Calculated properties

Formula & Symmetry & Case & Theory & Result \\
\hline
Mg$_3$STe$_2$ & P3m1 & - & HSE06 & volume 29.7 Å³ per atom \\
MgZn5Se6 & P-62m & - & GLLB-SC & electron effective mass 0.13 electron masses \\
FRb$_3$S & Pm$\bar{3}$m & - & HSE06 & onset of strong absorption (10 per μm) 4.207 eV; reflectance at 589 nm 8.569 %; refractive index at 589 nm 1.828; extinction coefficient at 589 nm 0.000; refractive index at 193 nm 1.262; extinction coefficient at 193 nm 1.124 \\
intermetallic Mn$_2$Pd$_2$Ni$_3$ & C2/m & - & r2SCAN & density of states within about 0.2 eV of the Fermi level 0.613 states/eV per atom; spin polarisation near the Fermi level -61.21 %; largest spin moment on one atom 3.905 μB \\
Hg$_3$S$_2$Te$_2$Zn & P3m1 & (0001) plane strained biaxially by +2.4%, remaining dimensions unchanged & PBEsol & energy relative to the unstrained cell 10.34 meV/atom; mean in-plane stress, positive in tension 2.400 GPa \\
C$_8$H$_6$N$_2$O$_2$Se$_4$ & P$\bar{1}$ & - & LDA & hole mass (harmonic mean over directions) 0.445 m_e \\
Ti$_2$ZrMoSe$_8$ (titanium zirconium molybdenum selenide) & C2/m & (100) plane strained biaxially by +3%, remaining dimensions unchanged & HISS & theoretical band gap 0.00 eV \\
intermetallic ScIr$_2$Cd & Fm$\bar{3}$m & - & mBEEF & theoretical band gap 0.00 eV \\
Ti3InN & Pm-3m & -1.6% uniaxial strain along [001] & r2SCAN & volume 14.7 Å³ per atom \\
Ba$_2$ScS$_4$ (barium scandium sulfide) & I4/mmm & - & r2SCAN & density 3.843 g/cm³; mean distance to the nearest neighbour 2.688 Å; lattice constant a 4.952 Å; lattice constant c 15.78 Å; mean distance from the S site to its first shell of neighbours 2.517 Å \\
Pt$_5$S$_8$Se$_2$ & P$\bar{3}$m1 & +3% uniaxial deformation along [1$\bar{1}$00], cell otherwise fixed & rev-vdW-DF2 & energy relative to the unstrained cell 9.481 meV/atom; uniaxial stress, positive in tension 5.667 GPa \\
TaNb5C3S6 & Cm & - & r2SCAN+D3(BJ) & mean distance from the S site to its 3 nearest neighbours 2.484 Å \\
FNiO$_3$Sr$_2$ & P4/nmm & - & r2SCAN & bulk modulus 113 GPa \\
ZnSnBi2 & Fm-3m & - & r2SCAN & volume 27.2 Å³ per atom \\
AgBiSeTe & R$\bar{3}$m & - & PBEsol & density 7.711 g/cm³; mean distance to the nearest neighbour 2.845 Å; lattice constant a 4.339 Å; lattice constant c 41.47 Å; mean distance from the Bi site to its 7 nearest neighbours 3.211 Å \\
LaAlO (lanthanum aluminum oxide) & P4/nmm & - & PBEsol & lattice constant a 3.953 Å; lattice constant c 8.391 Å; density 4.606 g/cm³; mean distance to the nearest neighbour 2.536 Å \\